DFT results

formula; space group; system; method; remark; result
HfSnS4; -; isolated sheet; PBEsol; -; E_vac − E_CBM 6.26 eV
Bi3As5O12; #1; -; r2SCAN+D3(BJ); doubtful; directionally averaged hole effective mass (harmonic mean) 3.140 m_e
body-centered cubic Ba; -; -; AM05; -; near-Fermi-level density of states (DOS, window half-width ≈ 0.4 eV) 1.427 states/eV per atom
RuIrCo; #156; -2.25% biaxial strain in the (0001) plane, other dimensions held; PBEsol; -; "average nearest-neighbour interatomic distance 2.529 Å; minimum first-shell distance around Ir 2.568 Å; d_max from Ir to its first coordination shell 2.670 Å"